DFT results

r2SCAN+D4 gives Ag5BiSe4 (P2/c) a formation energy of -0.17 eV per atom.
r2SCAN+rVV10 predicts that FeRhO$_3$ (R$\bar{3}$) has a formation energy of -1.28 eV per atom.
r2SCAN meta-GGA gives Na$_7$Re$_2$N$_7$ (R3) (no spin) a formation energy of -0.34 eV per atom.
HSE06 hybrid DFT predicts that β-Ni(OH)$_2$ has a formation energy of -1.24 eV per atom. In experiments on it, the formation enthalpy is -1.098 eV/atom (298 K).
r2SCAN+rVV10 predicts that KCdP (P6$_3$/mmc) has a formation energy of -0.47 eV per atom.
HSEsol gives In$_4$SnTeBr$_4$ (P$\bar{4}$m2) a formation energy of -0.59 eV per atom.
HSE06 hybrid DFT predicts that KBeMnF$_6$ (C2/c) has a formation energy of -3.01 eV per atom.
r2SCAN meta-GGA gives spinel Lu$_2$MgSe$_4$ a formation energy of -1.93 eV per atom.
r2SCAN+rVV10 predicts that BeF$_2$ (I$\bar{4}$) (no spin) has a formation energy of -3.48 eV per atom. In experiments on BeF2 (phase not stated), the formation enthalpy is -1027 kJ/mol (298 K).
r2SCAN meta-GGA predicts that CaOsSiO5 (C2/c) has a formation energy of -2.40 eV per atom.
r2SCAN+D4 predicts that Si(NH$_3$)H$_3$I (Pmn2$_1$) has a formation energy of -0.31 eV per atom.
r2SCAN meta-GGA gives HgTiTe$_2$ (P$\bar{3}$m1) a formation energy of -0.59 eV per atom.
r2SCAN+rVV10 gives Pb2OBrCl (Cmme) a formation energy of -1.29 eV per atom.
r2SCAN+rVV10 predicts that CsCd2Se3 (P41212) has a formation energy of -0.85 eV per atom.
HSEsol predicts that vacancy-ordered double perovskite Rb$_2$PdCl$_6$ (Fm$\bar{3}$m) has a formation energy of -1.31 eV per atom.
r2SCAN meta-GGA gives LiPtH$_2$ (P4/mmm) a formation energy of -0.43 eV per atom.
GGA-PBE predicts that La2Al2SeS5 (Pmc21) has a formation energy of -1.57 eV per atom.
r2SCAN+rVV10 predicts that 1T-TiSeS has a formation energy of -1.41 eV per atom.
rev-vdW-DF2 gives MgTiN$_2$ (R$\bar{3}$m) a formation energy of -1.50 eV per atom.
HSE06 hybrid DFT predicts that BaAlPbH (P3m1) has a formation energy of -0.51 eV per atom.
r2SCAN meta-GGA predicts that Cu3Au-type La$_3$In (no spin) has a formation energy of -0.38 eV per atom.
r2SCAN meta-GGA gives NaAu$_3$Sn$_2$ (C2/c) a formation energy of -0.13 eV per atom.
r2SCAN+D4 predicts that WSb$_2$O$_6$ (Fmm2) has a formation energy of -1.85 eV per atom.
r2SCAN meta-GGA predicts that Er2MgGe2 (P4/mbm) has a formation energy of -0.86 eV per atom.
HSE06 hybrid DFT gives RbSrBi (P4/nmm) a formation energy of -0.79 eV per atom.
r2SCAN+rVV10 predicts that Cu$_2$MoO$_4$ (C2/c) has a formation energy of -1.41 eV per atom.
r2SCAN meta-GGA gives Sr$_2$TcO$_4$ (I4/mmm) a formation energy of -2.62 eV per atom.
r2SCAN meta-GGA gives Sr$_2$Rh$_3$Pb$_2$ (R$\bar{3}$m) a formation energy of -0.06 eV per atom.
r2SCAN meta-GGA predicts that ScTaBe2B2 (P-3m1) has a formation energy of -0.54 eV per atom.
r2SCAN+U+rVV10 gives CsMnVBr6 (P3m1) a formation energy of -1.33 eV per atom.
r2SCAN+U predicts that KCuCrF6 (P4mm) has a formation energy of -2.65 eV per atom.
r2SCAN+U predicts that BiNiO(AsO4) (P-1) has a formation energy of -1.47 eV per atom.